Task: estimate the PBEsol result for YZrAg4 (Cmmm).
Answer: min. optical phonon freq. at Γ (imag. as negative) 19.68 cm^-1, electron-phonon mass enhancement parameter λ 0.165 and conduction-electron mean free path at room temperature 11.40 nm

Task: estimate the N12 result for NaCaIrH6 (F-43m).
Answer: min. optical phonon freq. at Γ (imag. as negative) 162.9 cm^-1, direction-averaged optical dielectric constant 3.920, orientationally averaged refractive index in the long-wavelength limit 1.980 and Δn (ne − no) 0.000

Q: What does r²SCAN+D3(BJ)-ATM give for VReS3Te (P3m1) (same cell size and shape as MoReS3Te)?
A: The net spin moment is 0.21 μ_B/atom.

Q: What does rVV10 give for ordered P2Se0.25S0.75 (Cm)?
A: The Hill-averaged shear modulus GH is 23.20 GPa, the Young's modulus E in the Hill approximation is 54.86 GPa, the highest Gamma-point phonon wavenumber of the calculated cell is 455.1 cm^-1, the ΔE_mix vs. P21/m P2Se and P21/m P2S is -0.076 meV/atom and the Poisson's ratio (Voigt–Reuss–Hill average) is 0.182.

Task: estimate the PBEsol result for K3TlIn2I6 (Cm).
Answer: E_form -1.09 eV atom⁻¹

Task: estimate the PBE0+SOC result for In3GaTe2Se2 (R3m).
Answer: theoretical band-gap energy 0.92 eV

Task: estimate the rMS-RPBEl result for AgSn2Te3 (Immm) (+2% axial strain in the [010] direction).
Answer: electronic DOS in a window of about ±0.2 eV centered on the Fermi energy 0.385 states/eV per atom, strain energy 2.605 meV/atom and uniaxial tensile stress (negative in compression) 1.619 GPa

Task: estimate the HSE06 result for GeTiO4 (Pmmm) (same cell size and shape as GeSiO4).
Answer: theoretical band-gap energy 3.52 eV

Q: What does mBJ give for GaB2N2P (I-4m2)?
A: The hole effective mass (harmonic mean over directions) is 0.447 m_0.

Task: estimate the PBEsol result for InGaZnO4 (R3m) (-2% axial strain in the [0001] direction) (remark: doubtful).
Answer: lattice thermal conductivity parallel to c (300 K) 16.17 W/mK

Task: estimate the DD-r²SCANH result for monoclinic InTaO4 ([100], [010] shear strain component = +6.75%).
Answer: theoretical lowest direct bandgap 6.367 eV

Q: What does HSE06 give for Zr3V3Au2 (R32)?
A: The E_form is -0.14 eV atom⁻¹.

Task: estimate the r²SCAN result for SrCaPd2O6 (Amm2).
Answer: min. optical phonon freq. at Γ (imag. as negative) 122.2 cm^-1

Q: What does PET-MAD-S 1.6+D3(BJ) (machine-learned potential) give for YFBr2 (P63/mmc)?
A: The mean atomic volume is 24.0 Å^3/atom.

Task: estimate the HSE06+D3 result for OF2 (I41/amd) (P = 2 GPa) (remark: doubtful: two programs disagree under rVV10).
Answer: mean atomic volume 14.2 Å^3/atom

Q: What does r²SCAN give for bromellite (BeO) (+1.5% (11-20) biaxial strain)?
A: The cell length a is 2.721 angstrom, the c is 4.442 angstrom, the mass density is 2.949 g/cm3, the mean nearest-neighbor separation is 1.650 angstrom, the min. Be–1NN distance is 1.650 angstrom and the longest Be–neighbour distance in the first coordination sphere is 1.676 angstrom.
In experiments on unstrained BeO (P63mc), the density is 3 g/cm³ (fiber). In experiments on unstrained BeO (hP4, P63mc), a = 2.7 Å.

Task: estimate the HSE06 result for In4N2PAs (P3m1) (remark: doubtful: it includes the strain energy of another functional's geometry).
Answer: E_form 0.06 eV atom⁻¹

Q: What does PBEsol give for LiGaS2 (I-42d) (remark: without LO-TO splitting)?
A: The highest phonon wavenumber at q = 0 (without LO–TO splitting) is 383 cm^-1.

Q: What does RPA@r²SCAN give for AgRhS2 (R-3m)?
A: The E_form is -0.46 eV atom⁻¹.

Q: What does HSE06 give for Mg2ScSn (P4/mmm) (at 6 GPa)?
A: The electronic DOS in a window of about ±0.2 eV centered on the Fermi energy is 0.278 states/eV per atom and the Fermi velocity averaged over the Fermi surface is 8.202 10⁵ m/s.

Q: What does MACE-MPA-0+D3(BJ) (machine-learned potential) give for In2Ga5As7 (R3m) (remark: without LO-TO splitting)?
A: The highest phonon wavenumber at q = 0 (without LO–TO splitting) is 260 cm^-1.

Task: estimate the r²SCAN+D3(BJ) result for 4Hb-TaS2 (P63/mmc) (+0.5% biaxial strain in the (0001) plane).
Answer: lattice strain perpendicular to the (0001) planes -0.210 %

Task: estimate the r²SCAN result for RbKAu2SeS (Amm2) (-1% biaxial strain in the (001) plane).
Answer: min. optical phonon freq. at Γ (imag. as negative) 30.82 cm^-1, direction-averaged optical dielectric constant 4.401 and orientationally averaged refractive index in the long-wavelength limit 2.098

Q: What does r²SCAN give for AgMn2InTe4 (I-42m) (+0.75% (001) biaxial strain)?
A: The mean atomic volume is 32.8 Å^3/atom.